compound & functional & result \\
\hline
Mg (10-10) (P63/mmc) on La2O2Se (01-11) (P-3m1) & r2SCAN+rVV10 & shortest distance across the interface 2.02 angstrom; interface dipole (ID) 0.958 eV \\
R-3m Ba2NF(0001) on Fm-3m SrTe(100) & r2SCAN+rVV10 with HSE06 band edges & valence band step from SrTe to Ba2NF 0.955 eV; conduction band step from SrTe to Ba2NF 0.596 eV \\